Computed values

At the HSE12 level, I₄In₂Sr (No. 12) shows a calculated Eg of 3.4 eV.
According to HSE06+D3(BJ), a 2D sheet of Br₂CdI₂Pb (No. 12) (2 layers) has a calculated Eg of 3.5 eV.
According to PBEsol, a neutral H interstitial in Fe3Pt2Ni3 (P4mm) (32-atom cell) has a N(E) within ~0.4 eV of EF of 0.979 states/eV per atom, a spin polarization near the Fermi level of -37.98 %, a M_tot per cell of 43.43 Bohr magnetons and a maximum local spin moment of 2.887 Bohr magnetons.
At the r2SCAN level, the O₂Rh (001) surface (No. 205) (14.4 Å film) shows a surface energy σ of 1.9 J/m2.
According to PBEsol, the (100) surface of Ni5Ga2Si (I4/mmm) (7.3 Å film) has a calculated Eg of 0.0 eV.
According to r2SCAN, a carbon dopant on a nitrogen site (C_N) (5-fold site) in Ge₂Li₄N₆Sr₃ (No. 12) (1 in 18) has a M_tot per cell of 1 Bohr magnetons and a maximum local spin moment of 0.461 Bohr magnetons.
At the PBEsol level, N₂SbU₂ (No. 139) shows a bulk modulus B of 116 GPa.
According to r2SCAN+SOC, Ga₅N₂P₂Sb (No. 160) (remark: doubtful) has a N(E) within ~0.2 eV of EF of 0.154 states/eV per atom.
According to HSE06, the Al₃PtTi₂ (101̄0) surface (No. 194) (4.5 Å film) has a magnetic moment of 0.5 μ_B/atom.
According to r2SCAN+D3(BJ), a neutral iridium vacancy defect (Vac_Ir) (site 2 of 3) in Ge₃Ir₄La₂Ti (No. 115) (30-atom cell) has a N(E) within ~0.4 eV of EF of 0.674 states/eV per atom.
According to HSE06, the RuV₄W (100) surface (No. 65) (6.3 Å film) has a work function φ of 4.8 eV.
According to HISS, Pt₃Sn₂ (No. 62) has a N(E) within ~0.4 eV of EF of 0.261 states/eV per atom.